Crystal	Symmetry	Case	Method	Result
orthorhombic CuLaBaS2Se	Cmcm, No. 63	neutral Cu_{S} defect, 36-atom cell, chemical potentials of the pure elements	DFT (PBEsol)	formation enthalpy 4.89 eV
orthorhombic NiFeBaP2	Imm2, No. 44	K_{Ba} defect, site fraction 1/6	DFT (PBEsol)	cell parameter a 3.748 angstrom; unit-cell edge length b 3.750 angstrom; c lattice constant 12.39 angstrom; mean dopant-site bond length (CN = 22) 3.576 angstrom; ΔV/V (per-atom volumes) -0.303 %